{"compound": "Cr5Fe3", "space_group": "Cmmm, No. 65", "method": "DFT-r2SCAN", "remark": "doubtful", "bulk modulus B_0 [GPa]": 110}
{"compound": "LaOs2Hg2C", "space_group": "P4/mmm, No. 123", "method": "DFT (LDA)", "bulk modulus B_0 [GPa]": 187}